According to r2SCAN, an atomically thin sheet of In₄TeSe₂S has a ΔE_mix vs. isostructural 2D In₄Se₃S and 2D In₄Te₃S of 1.333 meV atom⁻¹.